Calculated properties

Ni [#229] by PBEsol (remark: doubtful: the cell is unstable against strain in DFT) -> elastic tensor component C11 162.9 GPa, elastic tensor component C12 246.2 GPa, elastic tensor component C44 171.4 GPa
PbRuO3 [#221], fixed BaRuO3 cell by SevenNet-0 (machine-learned potential) -> elastic tensor component C11 134.2 GPa, elastic tensor component C12 147.0 GPa, elastic tensor component C44 44.73 GPa
PbHgS2 [#166] by PET-MAD-S 1.6 (machine-learned potential) -> elastic tensor component C11 78.07 GPa, elastic tensor component C12 67.33 GPa, elastic tensor component C13 49.00 GPa, elastic tensor component C33 89.96 GPa, elastic tensor component C44 -2.93 GPa
body-centered cubic Au by CHGNet 0.3.0 (machine-learned potential) -> elastic tensor component C11 122.5 GPa, elastic tensor component C12 130.1 GPa, elastic tensor component C44 0.51 GPa
Cs3HBr2 [#187] by PBE -> elastic tensor component C11 13.24 GPa, elastic tensor component C12 6.85 GPa, elastic tensor component C13 5.38 GPa, elastic tensor component C33 25.25 GPa, elastic tensor component C44 0.27 GPa
ZrNbF6 [#225] by PET-OMat-S (machine-learned potential) -> elastic tensor component C11 190.7 GPa, elastic tensor component C12 14.38 GPa, elastic tensor component C44 0.27 GPa
Mo [Fm-3m] by PBEsol (remark: doubtful: the cell is unstable against strain in DFT) -> elastic tensor component C11 130.1 GPa, elastic tensor component C12 325.0 GPa, elastic tensor component C44 2.05 GPa
KNa2LiO2 [#107] by PBEsol (remark: doubtful: the cell is unstable against strain in DFT) -> elastic tensor component C11 64.73 GPa, elastic tensor component C12 0.86 GPa, elastic tensor component C13 25.32 GPa, elastic tensor component C33 62.04 GPa, elastic tensor component C44 -6.27 GPa
InAgSe [#123] by SevenNet-l3i5 (machine-learned potential) -> elastic tensor component C11 44.11 GPa, elastic tensor component C12 39.48 GPa, elastic tensor component C13 3.94 GPa, elastic tensor component C33 31.49 GPa, elastic tensor component C44 -3.66 GPa
TlNa2AgO2 [#107] by MACE-MPA-0+D3(BJ) (machine-learned potential) -> elastic tensor component C11 78.92 GPa, elastic tensor component C12 14.91 GPa, elastic tensor component C13 32.74 GPa, elastic tensor component C33 40.21 GPa, elastic tensor component C44 -7.13 GPa
LiFe2Tl [#194] by SevenNet-l3i5 (machine-learned potential) -> elastic tensor component C11 -128.5 GPa, elastic tensor component C12 294.7 GPa, elastic tensor component C13 69.01 GPa, elastic tensor component C33 226.1 GPa, elastic tensor component C44 14.32 GPa
LaScO3 [#156] by PBE (remark: doubtful: the cell is unstable against strain in DFT) -> elastic tensor component C11 181.8 GPa, elastic tensor component C12 135.1 GPa, elastic tensor component C13 63.64 GPa, elastic tensor component C33 110.4 GPa, elastic tensor component C44 54.16 GPa
MnNi2Si [Fm-3m] by SevenNet-l3i5 (machine-learned potential) -> elastic tensor component C11 152.9 GPa, elastic tensor component C12 171.3 GPa, elastic tensor component C44 82.17 GPa
MnGa2SiO6 [#187] by PET-OMat-S (machine-learned potential) -> elastic tensor component C11 190.8 GPa, elastic tensor component C12 242.6 GPa, elastic tensor component C13 46.87 GPa, elastic tensor component C33 119.6 GPa, elastic tensor component C44 39.57 GPa
TiRuO3 [#161] by PET-OMat-S (machine-learned potential) (remark: doubtful: it relaxed to a cell whose proportions differ from the given one's by over 8%) -> elastic tensor component C11 170.8 GPa, elastic tensor component C12 260.2 GPa, elastic tensor component C13 218.9 GPa, elastic tensor component C33 309.8 GPa, elastic tensor component C44 112.9 GPa
TaSTe [#216] by PBEsol (remark: doubtful: the cell is unstable against strain in DFT) -> elastic tensor component C11 13.66 GPa, elastic tensor component C12 67.47 GPa, elastic tensor component C44 -10.26 GPa